According to r²SCAN, NaLi2MoO4 (sodium lithium molybdenum oxide) (P-421m) has a formation energy per atom of -1.75 eV per atom. According to MACE-MPA-0 (machine-learned potential), ordered In0.5Ga0.5Bi (Amm2) has a polycrystalline shear wave velocity of 1.319 km/s and a Debye temperature from elastic wave velocities of 133.9 K.